Calculated properties

Within r2SCAN+rVV10, the (001) facet of tetragonal BaO2 [#139] (3.4 Å thin film) is found to have a VBM depth below vacuum of 4.43 eV.
The (100) facet of tetragonal WTiO4 [#119] (5.8 Å thin film) was studied in DFT-LDA, where its work function equals 4.43 eV.